Simulation summary

formula & symmetry & system & functional & result \\
\hline
monoclinic Ac2Cs2SeS3 & Pm & +0.8% axial strain in the [100] direction & PBEsol & energy relative to the unstrained structure 0.353 meV/atom; uniaxial stress σ (positive in tension) 0.410 GPa \\
rhombohedral Zn2Hg2BeTe5 & R3m & - & MGGAC & electron effective mass 0.14 m₀ \\